Compound & System & Theory & Remark & Result \\
\hline
In_Si point defect close to the interface of amorphous SiO$_2$ on amorphous InGaZnO$_4$ & 5.8 Å from interface 2 in a-SiO$_2$, coordinated by 4 O & HSE06 hybrid DFT & one site in one model & net spin moment of the cell at charge -1 0.00 μ_B; shortest interatomic distance from the In atom to a bonded neighbour, O, charge state -1 1.969 Å; net atomic charge on the In atom from IAO population analysis, charge state -1 1.35 e \\
Si vacancy near the Al$_2$O$_3$/4H-SiC(0001) interface & 3-C, 1-O bonded site 0.8 Å into 4H-SiC from interface 1, Si face (0001) against Al$_2$O$_3$ & HSE06 hybrid DFT & one site in one model & net spin moment of the cell at charge -2 2 μ_B; closest O···C approach across the vacancy at charge state -2 3.22 Å; largest atomic Hirshfeld spin population, on C, charge state -2 0.54 μ_B \\
a C vacancy with added H near the interface of SiO2 on the polar faces of 4H-SiC & 3.8 Å into the 4H-SiC from interface 1, the Si face, (0001), of 4H-SiC against SiO2 & HSE06 hybrid DFT & one site in one model & net spin moment of the cell at charge +2 1 μ_B; shortest interatomic distance from the H atom to a bonded neighbour, Si, charge state +2 1.554 Å; net atomic charge on the H atom from IAO population analysis, charge state +2 -0.17 e; largest atomic Hirshfeld spin population, on Si, charge state +2 0.22 μ_B \\
interstitial H near the interface of Si3N4 on GaN(1-100) & 1.3 Å into the amorphous Si3N4 from interface 2, bonded to 1 N at charge +1, bonded to 1 Si at charge -1 & HSE06 hybrid DFT & one site in one model; the H stays a proton, with its electrons on the stack's own atoms & net spin moment of the cell at charge 0 1 μ_B; shortest interatomic distance from the H atom to a bonded neighbour, N, charge state 0 1.063 Å; net atomic charge on the H atom from IAO population analysis, charge state 0 0.22 e; largest atomic Hirshfeld spin population, on Si, charge state 0 0.30 μ_B \\